DFT results

r2SCAN+U predicts that CuPd4O5 [Ama2, orthorhombic] has an energy above competing phases of 4 meV/atom.
DFT (r2SCAN) predicts that RaAu [Pm-3m, cubic] (remark: with spin-orbit coupling) has an energy above competing phases of 53 meV/atom.